DFT results

Fe4ZnGa (C2/m), (110) surface, 10.5 Å film; HISS; WF: 3.75 eV
Pd5Au (C2/m), (010) surface, 12.4 Å film; HSE06; WF: 4.69 eV
Nb$_{4}$SiBi$_{2}$ (100) (I4/mcm), 10.5 Å thick layer; HSE06; WF: 4.36 eV
Ni5Si, (010) film, about 11 Å thick, with Co for the outermost Ni; HSE06 (remark: doubtful); WF: 4.05 eV
BaFe2Se4 (I4/m), (100) surface, 11.5 Å film; MVS (remark: doubtful); WF: 5.72 eV
WAs$_{2}$ (tungsten diarsenide) (Cmc2$_{1}$), (010) face, 5.9 Å thick layer; rev-vdW-DF2; WF: 5.08 eV
HfTa$_{2}$Nb$_{2}$, (0001)-oriented film, around 10 Å in thickness, indices relative to the ordered structure's axes; rev-vdW-DF2; WF: 4.25 eV
BaIrGa$_{2}$ (10-10) (P6$_{3}$/mmc), 3.7 Å thick layer; PBEsol; WF: 3.35 eV
LaRhGa (11-20) (P6$_{3}$/mmc), 6.5 Å thick layer; r²SCAN+SOC (remark: doubtful: the cell's symmetry or starting geometry may have kept it from a lower structure); WF: 3.42 eV
WMo, (100)-oriented film, thickness of about 8 Å, with substitution of the outermost Mo by Nb; rev-vdW-DF2; WF: 4.26 eV
V$_{5}$Ru$_{2}$ (100) (C2/m), 13.9 Å thick layer; optB88-vdW; WF: 4.22 eV
CaCu$_{2}$Si (10-10) (P6$_{3}$/mmc), 10.5 Å thick layer; HSE06; WF: 3.42 eV
ScHfNi, (001) film, about 8 Å thick (on the ordered crystal's own axes), with Si for the outermost Sc; PBEsol; WF: 4.01 eV
Nb$_{5}$W$_{3}$ (110) (P4/mmm), 4.5 Å thick layer; r²SCAN+SOC; WF: 4.48 eV
IrNi3CuAl5 (P4mm), (110) surface, 4.1 Å film; r²SCAN+rVV10; WF: 4.86 eV
Ce$_{2}$In (11-20) (P6$_{3}$/mmc), 10.7 Å thick layer; PBEsol; WF: 3.65 eV
WReS$_{4}$ (Pmmn), atomically thin sheet, N = 2 layers; HSE06 (remark: doubtful); WF: 4.35 eV
ScHf$_{2}$Zr$_{4}$ (11-20) (R-3m), 6.4 Å thick layer; HSE06; WF: 3.17 eV
Ti$_{7}$Mn$_{2}$ (110) (C2/m), 11.5 Å thick layer; LDA; WF: 3.48 eV
Fe$_{4}$PtNi$_{3}$ (11-20) (R3m), 5.1 Å thick layer; PBEsol; WF: 4.54 eV
Zr2Sn, (100) film, about 8 Å thick; PBEsol; WF: 3.82 eV
RhNi3 (P63/mmc), (0001) surface, 4.1 Å film; r²SCAN; WF: 5.04 eV
Ba$_{2}$LaRh (100) (P4/nmm), 12.3 Å thick layer; r²SCAN+rVV10; WF: 2.44 eV
TaIrZn$_{2}$ (100) (I-4m2), 10.4 Å thick layer; HSEsol; WF: 4.81 eV
Cr2CoB2 (P4/mbm), (101) surface, 9.1 Å film; BEEF-vdW (remark: doubtful); WF: 4.41 eV
Hf$_{3}$NbC$_{2}$Si$_{2}$ (11-20) (P3m1), 8.0 Å thick layer; optB88-vdW; WF: 3.78 eV
PdAuSb$_{2}$, (10-10)-oriented film, thickness of about 15 Å, with substitution of the outermost Sb by Bi; HSE06; WF: 4.15 eV
Ta$_{12}$Cr (10-11) (R-3m), 9.2 Å thick layer; PBEsol; WF: 4.17 eV
UAs2 (Pnma), (010) surface, 5.7 Å film; PBEsol; WF: 4.32 eV
CaIrIn$_{4}$ (001) (Pmma), 7.4 Å thick layer; r²SCAN+SOC; WF: 3.50 eV
Fe4Co3Pd (I4/mmm), (100) surface, 7.7 Å film; PBEsol; WF: 4.79 eV
Rh (metallic rhodium) (R-3m), (0001) face, 4.4 Å thick layer; HSE06; WF: 5.19 eV; vs lab value: Rh (fcc, Fm-3m): work function = 4.98 eV (298 K)